Computed values

The point defect Ta<sub>Hf</sub> in ferroelectric orthorhombic HfO<sub>2</sub> (spin state with total moment 2 μB for defect charge -1 and 1 μB for defect charge -2) was studied in r2SCAN meta-GGA (remark: one charge is never the lowest (negative U); such values missed their lab check), where its Franck–Condon shift d<sub>FC</sub> in charge state -1, from the geometry of charge state -2 equals 1.67 eV, its Huang–Rhys factor for lattice relaxation after the charge-state change -2 → -1, evaluated in charge state -1 equals 68, its accepting-mode phonon energy ħΩ for charge state -1, along the -1/-2 configuration coordinate equals 21 meV, its accepting-mode phonon energy ħΩ for charge state -2, along the -1/-2 configuration coordinate equals 22 meV and its PL FWHM (0 K, hole capture, initial charge -2) equals 0.45 eV.
Within HISS, the B<sub>Si</sub>-V<sub>Si</sub> complex in 4H-SiC (h-site Si next to h-site Si, N↑ − N↓ equivalent to 2 μB with defect charge -1 and 3 μB with defect charge -2, not the ground-state form but a metastable one at charge -1) (remark: may be a broken-symmetry spin state; the spin is unsure; the pair isn't bound at some charges; such values missed their lab check) is found to have a Franck–Condon shift d<sub>FC</sub> in charge state -1, from the geometry of charge state -2 of 0.28 eV, a Huang–Rhys factor for lattice relaxation after the charge-state change -2 → -1, evaluated in charge state -1 of 4.3, an accepting-mode phonon energy ħΩ for charge state -1, along the -1/-2 configuration coordinate of 53 meV, a Franck–Condon shift d<sub>FC</sub> in charge state -2, from the geometry of charge state -1 of 0.27 eV, a Huang–Rhys factor for lattice relaxation after the charge-state change -1 → -2, evaluated in charge state -2 of 4.2 and an accepting-mode phonon energy ħΩ for charge state -2, along the -1/-2 configuration coordinate of 51 meV.
Within HISS, the As<sub>Si</sub>-H<sub>i</sub> complex in alpha-quartz SiO<sub>2</sub> (space group P3<sub>2</sub>21) (net magnetization 1 μB (q = +1), 0 μB (q = 0), metastable geometry for q = 0) (remark: one charge is never the lowest (negative U); such values missed their lab check) is found to have a Franck–Condon shift d<sub>FC</sub> in charge state +1, from the geometry of charge state 0 of 1.68 eV, a Huang–Rhys factor for lattice relaxation after the charge-state change 0 → +1, evaluated in charge state +1 of 56, an accepting-mode phonon energy ħΩ for charge state +1, along the +1/0 configuration coordinate of 25 meV, a Franck–Condon shift d<sub>FC</sub> in charge state 0, from the geometry of charge state +1 of 2.04 eV, a Huang–Rhys factor for lattice relaxation after the charge-state change +1 → 0, evaluated in charge state 0 of 74 and an accepting-mode phonon energy ħΩ for charge state 0, along the +1/0 configuration coordinate of 24 meV.
A vacancy of In next to a vacancy of O in InGaZnO4 (space group P2/m) (with its cations ordered, on the In site with 6 O neighbours at a mean 2.19 Å and the O site with 3 In + 1 Zn neighbours at a mean 2.12 Å, net spin 1 μB at charge +2 and 2 μB at charge +1, in a metastable form at charge +2) was studied in HISS (remark: may be a broken-symmetry spin state; one charge is never the lowest (negative U); from an extrapolated curve; such values missed their lab check), where its Franck–Condon shift d<sub>FC</sub> in charge state +2, from the geometry of charge state +1 equals 1.20 eV and its Huang–Rhys factor for lattice relaxation after the charge-state change +1 → +2, evaluated in charge state +2 equals 36.
The point defect Ru<sub>i</sub> in wurtzite GaN (space group P6<sub>3</sub>mc) (net magnetization 1 μB (q = +1), 0 μB (q = 0), metastable geometry for q = +1) was studied in HISS (remark: one charge is never the lowest (negative U); the spin is unsure; such values missed their lab check), where its Franck–Condon shift d<sub>FC</sub> in charge state +1, from the geometry of charge state 0 equals 0.55 eV, its Huang–Rhys factor for lattice relaxation after the charge-state change 0 → +1, evaluated in charge state +1 equals 11, its accepting-mode phonon energy ħΩ for charge state +1, along the +1/0 configuration coordinate equals 45 meV, its Franck–Condon shift d<sub>FC</sub> in charge state 0, from the geometry of charge state +1 equals 0.57 eV, its Huang–Rhys factor for lattice relaxation after the charge-state change +1 → 0, evaluated in charge state 0 equals 11 and its accepting-mode phonon energy ħΩ for charge state 0, along the +1/0 configuration coordinate equals 47 meV.
The point defect Co<sub>i</sub> in alpha-Al<sub>2</sub>O<sub>3</sub> (space group R-3c) (spin state with total moment 2 μB for defect charge +1 and 1 μB for defect charge 0) was studied in r2SCAN meta-GGA (remark: one charge is never the lowest (negative U); such values missed their lab check), where its Franck–Condon shift d<sub>FC</sub> in charge state +1, from the geometry of charge state 0 equals 2.65 eV, its Huang–Rhys factor for lattice relaxation after the charge-state change 0 → +1, evaluated in charge state +1 equals 72, its accepting-mode phonon energy ħΩ for charge state +1, along the +1/0 configuration coordinate equals 33 meV, its accepting-mode phonon energy ħΩ for charge state 0, along the +1/0 configuration coordinate equals 30 meV and its PL FWHM (0 K, hole capture, initial charge 0) equals 0.70 eV.
Interstitial C in β-Si3N4 (space group P63/m) (net spin 1 μB at charge -3 and 0 μB at charge -4, in a metastable form at charge -3) was studied in r2SCAN meta-GGA (remark: one charge is never the lowest (negative U); the same atoms are lower as another defect; an unsure charge correction; such values missed their lab check), where its Franck–Condon shift d<sub>FC</sub> in charge state -3, from the geometry of charge state -4 equals 1.17 eV, its Huang–Rhys factor for lattice relaxation after the charge-state change -4 → -3, evaluated in charge state -3 equals 17, its accepting-mode phonon energy ħΩ for charge state -3, along the -3/-4 configuration coordinate equals 64 meV, its Franck–Condon shift d<sub>FC</sub> in charge state -4, from the geometry of charge state -3 equals 1.47 eV, its Huang–Rhys factor for lattice relaxation after the charge-state change -3 → -4, evaluated in charge state -4 equals 17 and its accepting-mode phonon energy ħΩ for charge state -4, along the -3/-4 configuration coordinate equals 80 meV.
Within HISS, the B<sub>Si</sub>-Zn<sub>Si</sub> complex in diamond cubic Si (spin state with total moment 1 μB for defect charge 0 and 0 μB for defect charge -1) (remark: the spin is unsure; such values missed their lab check) is found to have a Franck–Condon shift d<sub>FC</sub> in charge state 0, from the geometry of charge state -1 of 0.15 eV, a Huang–Rhys factor for lattice relaxation after the charge-state change -1 → 0, evaluated in charge state 0 of 5.9, an accepting-mode phonon energy ħΩ for charge state 0, along the 0/-1 configuration coordinate of 25 meV, a Franck–Condon shift d<sub>FC</sub> in charge state -1, from the geometry of charge state 0 of 0.19 eV, a Huang–Rhys factor for lattice relaxation after the charge-state change 0 → -1, evaluated in charge state -1 of 6.2 and an accepting-mode phonon energy ħΩ for charge state -1, along the 0/-1 configuration coordinate of 30 meV.